{"compound": "ordered Hf0.75Ti0.25S2", "system": "sheet, -2% in-plane biaxial strain", "method": "PBE", "conduction band minimum below the vacuum level [eV]": 5.57}
{"compound": "half-Heusler NbFeBi", "space_group": "F-43m", "method": "PBEsol", "conduction-band effective mass [m_e]": 0.33}
{"compound": "InAlO3", "space_group": "R32", "method": "LDA", "conduction-band effective mass [m_e]": 0.28}
{"compound": "Ag2Cu3NiSn2", "space_group": "Pm", "system": "+1% uniaxial strain along [001]", "method": "MACE-MPA-0 (machine-learned potential)", "V/N [A^3/atom]": 15.9}
{"compound": "Cu5Zn2O7", "space_group": "C2/m", "method": "WC", "net magnetization [μB per atom]": 0.01}
{"compound": "ordered AlP0.25As0.75", "space_group": "Amm2, No. 38", "system": "(001) in-plane biaxial strain of -2.4%", "method": "GFN1-xTB (tight binding)", "E_strain [meV/atom]": 7.095, "avg. in-plane stress (+ = tension) [GPa]": -2.271}
{"compound": "Cd2Bi2S4IBr", "space_group": "Cm, No. 8", "system": "(001) in-plane biaxial strain of +1.2%", "method": "PBEsol", "conduction-band effective mass [m_e]": 0.29}
{"compound": "CSnO4", "space_group": "P21, No. 4", "method": "PBE", "formation energy per atom [eV/atom]": -1.19}